First-principles data

## amorphous In-Ga-Zn-O (In:Ga:Zn = 10:1:1), O atom (bonded to 4 In; 3.72 Å from the defect) at interstitial H (charge -1; as a hydroxyl; nearest metals In at 2.4 Å, In at 2.7 Å, In at 2.8 Å, Ga at 2.9 Å and In at 3.4 Å)
r²SCAN results
remark: such values missed their lab check; a learned potential made the glass; the structure isn't a minimum in HSE06; it may ionize in a larger cell; metals trap two of the electrons, and in HSE06 such forms are almost never as stable as charge +1; includes a lasting rearrangement of the glass
quadrupole coupling C_Q of ¹⁷O: -3.62 MHz
field-gradient asymmetry η: 0.51

## amorphous In-Ga-Zn-O (In:Ga:Zn = 3:2:1), O atom (bonded to 2 In and 1 Ga; 3.67 Å from the defect) at an O vacancy (charge 0; the missing O was bonded to 2 In and 1 Ga; nearest metals In at 1.5 Å, In at 1.8 Å, Ga at 2.2 Å, In at 3.6 Å and Ga at 3.7 Å)
HSE06 on r²SCAN geometries results
remark: such values missed their lab check; a learned potential made the glass; the structure isn't a minimum in HSE06; the sign means little, as η is near 1
quadrupole coupling C_Q of ¹⁷O: -3.38 MHz